DFT results

compound & symmetry & system & theory & result & lab value \\
\hline
Rb3SbF6 & No. 146 & Zn substitutional on Sb (Zn_Sb), 1 in 4 & GGA-PBEsol & average distance from the dopant site to its 6 nearest neighbors 2.047 Å; relative change in mean atomic volume -4.207 % & - \\
PtTeSe4 & P-1 & - & HSE & computed band gap 0.42 eV & - \\
KI2 & No. 12 & - & GGA-PBEsol & E_form -1.16 eV/atom & - \\
Mg2GeO4 & No. 74 & Nb substitutional on Ge (Nb_Ge), 1 in 4 & r2SCAN+SOC & computed widest DOS gap near the Fermi level E_F 2.668 eV; computed occupied-unoccupied gap 0.416 eV & Mg2GeO4 (spinel, Fd-3m): optical gap 5.1 eV (film, spectroscopic ellipsometry) \\